First-principles data

Calculations on MnFeCaP2 (I-4m2) with DFT-PBEsol yield a K0 of 104 GPa.
With PET-MAD-S 1.6 (machine-learned potential), we obtain for Cu2B2STeSe2 (C2) a K0 of 91 GPa.
With DFT-PBEsol, we obtain for Al6Fe3Ti2Hf (Imm2) a K0 of 155 GPa.
With DFT (r2SCAN), we obtain for MgCa2Te3 (P-3m1) a K0 of 43 GPa.
With rigid-ion Morse (force field), we obtain for SrZnO2 (strontium zincate) (P3121) a K0 of 87 GPa.
With PET-OMat-S (machine-learned potential), we obtain for Ga5NAs4 (Imm2) a K0 of 68 GPa.
Calculations on Ge3SSe2 (C2/c) with DFT-PBEsol yield a K0 of 68 GPa.
Calculations on AlNi2Nb (P4/mmm) with SevenNet-0 (machine-learned potential) yield a K0 of 190 GPa.
Calculations on Au2Al2SSe3 (C2) with PET-OMAD-S (machine-learned potential) yield a K0 of 39 GPa.
Calculations on TiNbVN3 (Cm) with PET-OMAD-S (machine-learned potential) yield a K0 of 285 GPa.
With PET-OMat-S (machine-learned potential), we obtain for NbTi2ZrGe2 (P4mm) a K0 of 136 GPa.
With DFT-PBEsol, we obtain for CdPt2Ba (R-3m) a K0 of 61 GPa.